| Formula | Space group | Method | Result |
|---|---|---|---|
| C₆H₂₀N₆O₈Pt | #2 | r2SCAN+rVV10 shifted to the HSE06 gap | refractive index (589 nm, 27° from c) 1.60; n (λ = 589 nm, E at 52° to a) 1.65; n (λ = 589 nm, E at 38° to a) 1.82 |
| Rb2PbUTe4 | P2/m | r2SCAN+rVV10 shifted to the HSE06 gap | RI (λ = 589 nm, ⊥ ab plane) 2.66; n (E ∥ a, λ = 589 nm) 3.21; index of refraction along b at a wavelength of 589 nm 3.43 |